Q: What does r²SCAN-D4//PBE0-D3(BJ) give for the gas-phase reaction Rh(iPr-amd)3 → Rh(iPr-amd)2 + iPr-amd (iPr-amd: N,N'-diisopropylacetamidinato) (remark: not checked against measurements)?
A: The ΔH$_{diss}$(298 K) of the bond is 258.6 kJ/mol.

Task: estimate the scalar-relativistic r²SCAN result for a two-atom system of uncharged Be and F in free space (putative electronic ground state).
Answer: energy of the HOMO with the atoms 0.6 Å apart -3.79 eV, energy of the HOMO with the atoms 0.7 Å apart -4.39 eV, energy of the HOMO with the atoms 0.8 Å apart -4.65 eV, energy of the HOMO with the atoms 0.9 Å apart -4.83 eV, energy of the HOMO with the atoms 1 Å apart -4.99 eV and energy of the HOMO with the atoms 1.1 Å apart -5.16 eV

Q: What does scalar-relativistic PBE0 give for a two-atom system of uncharged S and La in free space (zero of energy at infinitely separated atoms, lowest electronic state obtained) (remark: not checked against measurements)?
A: The E$_{int}$ at R = 2 Å is -4.175 eV and the E$_{int}$ at R = 2.2 Å is -5.789 eV.

Task: estimate the r²SCAN on r²SCAN+rVV10 geometries result for intact adsorbed (3-aminopropyl)triethoxysilane on α-cristobalite SiO2(101) with 4.9 single silanols per nm² (coverage 0.61 per nm²).
Answer: adsorbate-induced VL shift vs. the surface before adsorption -0.65 eV

Q: What does rev-vdW-DF2//r²SCAN+rVV10 give for initially bare Si0.5Ge0.5(100), with buckled dimers (p(2×2)), after adsorbing 6.5 Br per nm² (lateral cell area of 1.23 nm²) (remark: one random arrangement of the alloy; r2SCAN+rVV10 missed its lab check on level shifts)?
A: The ΔV$_{vac}$ relative to the unmodified surface, referenced to the bulk-like potential in the slab interior is 0.78 eV.

Task: estimate the r²SCAN+rVV10 result for the reaction Si-C + H2O → Si-OH + H-C of one molecule with one Si-C bond in amorphous hydrogenated silicon carbide (a-SiC:H) containing 42 at.% hydrogen (Si$_{40}$C$_{44}$H$_{60}$ model) (one representative site: d(Si–C) = 1.9 Å, attacked Si neighbors 4 C, leaving C neighbors 2 H + 2 Si, ∠Si–C–X = 106°, 108°, 109° from this bond) (remark: the glass is a bond-switching model).
Answer: theoretical supercell bandgap at the Γ point prior to insertion of the molecule 3.07 eV, theoretical zone-center band gap of the supercell with the intact molecule next to the reaction site 3.06 eV, theoretical zone-centre energy gap of the cell at the reaction's saddle point 3.07 eV and theoretical supercell band gap at Γ in the product state 3.06 eV

Task: estimate the r2SCAN result for the bound H–vacancy pair, with the vacancy on the Si site, in dinickel silicide (Ni$_2$Si) (Pnma, No. 62) (remark: not checked against measurements).
Answer: log10 of the vacancy concentration per host atom required to trap 50% of the H at 100 °C -16.1, log10 of the vacancy concentration per host atom required to trap 50% of the H at 400 °C -9.1 and log10 of the vacancy concentration per host atom required to trap 50% of the H at 800 °C -5.8

Task: estimate the r2SCAN result for Cu on Co's site next to a vacancy of Co in fluorite-type CoSi2 (Fm-3m) (in the lowest form on its migration path) (remark: a rival form or path lies close; not checked against measurements).
Answer: Ω$_{rel}$ -0.9 Å3